formula & case & theory & remark & excess stress per face along the cell's 7.14 Å edge (positive if tensile) [N/m] & excess stress per face perpendicular to the cell's 7.14 Å edge (positive if tensile) [N/m] & magnitude of the shear excess stress per face along the cell's 7.14 Å edge [N/m] \\
\hline
freestanding Hf0.5Zr0.5O2 membrane with (111) faces and 5 cation layers, derived from the polar oIII polymorph (Pca2_1) & polar axis c, Hf and Zr in alternate planes, with 3 NH3 taken up on each face per 45 Å² cell & r2SCAN+rVV10 & not checked against measurements; includes the effect of the field from its faces' net charge & -0.14 & 0.23 & 0.14 \\